BaPd3Pb2 in P6/mmm
functional: DFT (r2SCAN)
theoretical density: 10.02 g/cm3
E_compound − E_competing phases: 40 meV per atom
cohesive energy (E_coh): 3.79 eV/atom
DOS at the Fermi level: 0.49 per eV per atom

Pt2LaSi2 in No. 139
functional: DFT (r2SCAN)
theoretical density: 10.60 g/cm3
cohesive energy (E_coh): 6.01 eV/atom
DOS at the Fermi level: 0.556 per eV per atom

BiAc2As in No. 166
functional: r²SCAN+rVV10
theoretical density: 8.39 g/cm3
E_compound − E_competing phases: 24 meV per atom
cohesive energy (E_coh): 4.83 eV/atom
DOS at the Fermi level: 0.04 per eV per atom

PbNi2Sc2 in No. 127
functional: DFT (r2SCAN)
theoretical density: 7.93 g/cm3
cohesive energy (E_coh): 4.51 eV/atom
DOS at the Fermi level: 0.74 per eV per atom

Cd2AuAg in No. 225
functional: DFT (r2SCAN)
theoretical density: 11.75 g/cm3
E_compound − E_competing phases: 3 meV per atom
cohesive energy (E_coh): 2.27 eV/atom
DOS at the Fermi level: 0.24 per eV per atom

Na3AuO2 in Fmmm
functional: DFT (r2SCAN)
theoretical density: 4.60 g/cm3
E_compound − E_competing phases: 38 meV per atom
cohesive energy (E_coh): 3.22 eV/atom

boron nitride (BN) in No. 216
functional: DFT (r2SCAN)
theoretical density: 3.50 g/cm3
cohesive energy (E_coh): 6.81 eV/atom
lab value: density 3.45 g/cm³ (zincblende, experimental, not X-ray), cohesive energy 6.7 eV per atom (zincblende)

AlPt2Y in No. 194
functional: DFT (r2SCAN)
theoretical density: 11.28 g/cm3
E_compound − E_competing phases: 20 meV per atom
cohesive energy (E_coh): 6.03 eV/atom
DOS at the Fermi level: 0.50 per eV per atom

Au2SeO4 in No. 88, spin-paired calculation
functional: DFT (PBE)
theoretical density: 2.39 g/cm3
cohesive energy (E_coh): 3.23 eV/atom

Ni2O3 in C2/m
functional: DFT (r2SCAN)
theoretical density: 5.98 g/cm3
cohesive energy (E_coh): 4.56 eV/atom
DOS at the Fermi level: 0.30 per eV per atom
lab value: Ni2O3 (phase not stated): density 4.84 g/cm³

(CNCl)4(CCl4) in I-4
functional: r²SCAN+rVV10
theoretical density: 1.73 g/cm3
cohesive energy (E_coh): 3.87 eV/atom

Fe2Se5 in No. 35
functional: DFT (r2SCAN)
theoretical density: 4.28 g/cm3
cohesive energy (E_coh): 3.30 eV/atom
DOS at the Fermi level: 0.04 per eV per atom